DFT results

We ran harmonic transition-state theory on optB88-vdW//rev-vdW-DF2 on the dissociation of adsorbed SiH3I into adsorbed SiH3 and I on Mo(111) (remark: the same calculation in rev-vdW-DF2 missed its lab check on barriers; it probably has a faster way to split; no saddle, as the path falls straight to the products; a reactant or product has no intact minimum) and found that its log10 of the backward rate constant in site⁻¹ s⁻¹ at 300 °C and unit coverages is -5.9.